{"compound": "Li2CoCrO4", "space_group": "C2/m", "system": "+0.5% uniaxial strain along [001]", "method": "PET-OMat-S (machine-learned potential)", "atomic volume [Å3/atom]": 9}
{"compound": "CrMnRh4Al2", "space_group": "P4/mmm", "method": "WC", "atomic volume [Å3/atom]": 13}
{"compound": "trigonal Sc₂KBr₆", "space_group": "P3̄1m, No. 162", "method": "PET-OMat-S (machine-learned potential)", "remark": "without LO-TO splitting", "top zone-centre optical mode [cm-1]": 256}
{"compound": "trigonal TaSnTiTe₆", "space_group": "P3m1, No. 156", "method": "HSE06+D3(BJ)", "theoretical energy gap [eV]": 0.0}